DFT results

cubic cobalt phosphoselenide (CoPSe) [#198], neutral Se-site vacancy, 48-atom cell, μ_i = μ_i(pure element) | PBEsol | formation energy E_f: 3.7 eV
tetragonal Cs₃CdBr₅ [#140], neutral Cs-site vacancy (11-fold site), 36-atom cell, μ_i = μ_i(pure element) | LDA (remark: doubtful: it includes the strain energy of another functional's geometry) | formation energy E_f: 4.9 eV